First-principles data

formula  space group  theory  formation enthalpy [eV atom⁻¹]
KB<sub>3</sub>S<sub>5</sub>  P1  DFT-HSE06  -0.7